DFT results

## Rh2In2Sn in #164
PET-OMat-S (machine-learned potential) results
E_f: -0.40 eV per atom